Simulation summary

At the r²SCAN level, CTiV (space group Pnma) shows a volume per atom of 11.9 Å^3/atom. At the r²SCAN level, O6PuRb2Sc (space group Fm-3m) shows a volume per atom of 14.4 Å^3/atom. At the r²SCAN level, Mg2Ag5Sn2 (space group Amm2) shows a volume per atom of 20.0 Å^3/atom. At the r²SCAN level, TiV2W5 (space group I4/mmm) shows a volume per atom of 15.1 Å^3/atom. At the r²SCAN level, CMoNb (space group Fdd2) shows a volume per atom of 13.1 Å^3/atom. According to r²SCAN, Sc4HfAg (space group P4/mmm) has a volume per atom of 22.9 Å^3/atom. At the r²SCAN level, Ti8Ni3Ru (space group P4/mmm) shows a volume per atom of 14.6 Å^3/atom. At the r²SCAN level, YbFe6Ge6 (space group P6/mmm) shows a volume per atom of 14.2 Å^3/atom. According to r²SCAN, La6RhZn5 (space group Immm) has a volume per atom of 25.8 Å^3/atom. At the r2SCAN+rVV10 level, Sb2ScZr (space group R-3m) shows a volume per atom of 24.8 Å^3/atom. According to r²SCAN, Co5Fe12Y2 (space group R-3m) has a volume per atom of 13.5 Å^3/atom. At the r²SCAN level, InMg2Sr (space group Cmcm) shows a volume per atom of 29.7 Å^3/atom.